compound; system; functional; remark; adsorption energy (negative if bound) [eV]
BuSH adsorbed on bare CoSi2(111), ending in a Si-Co-Si trilayer; coverage 0.91 per nm², intact; vdW-DF2; not checked against measurements; -0.49